Simulation summary

We ran r²SCAN+rVV10 on the reaction Br* + H* → HBr(g) (recombinative desorption) at the two atoms of the upper terrace's last dimer (Ge-Br and Ge-H) on otherwise H-passivated Si(001)-2×1 surface with rebonded SB steps (4.73 nm² supercell) (remark: the saddle may be that of another motion) and found that its TS distance between the Br and H atoms that become bonded is 1.42 Å, its R(Ge-H) in the transition-state geometry, bond broken is 3.97 Å, its R(Ge-Br) in the transition-state geometry, bond broken is 3.04 Å and its lower bound on the magnitude of the imaginary frequency at the transition state is 107 cm-1. We ran r²SCAN+rVV10 on the etch step HBr(g) → Br (on 2 Mo) + H (on 1 N) (HBr splitting its H-Br bond, starting over Mo and N) on clean β-Mo2N(001) surface (1.44 nm² supercell) (remark: r2SCAN+rVV10's magnetism here may be an artefact; the surface is metastable, as it has a lower form) and found that its interatomic Br-H distance in the activated complex (bond cleaved by the reaction) is 1.47 Å and its ν_imag of the transition state (lower bound) is 305 cm-1. We ran r²SCAN+rVV10 on the etch step HBr(g) → Br (on 1 Al) + H (on 3 Al) (HBr breaking its H-Br bond) on clean Al(111) surface (1.10 nm² supercell) and found that its interatomic Br-H distance in the activated complex (bond cleaved by the reaction) is 1.63 Å and its ν_imag of the transition state (lower bound) is 360 cm-1.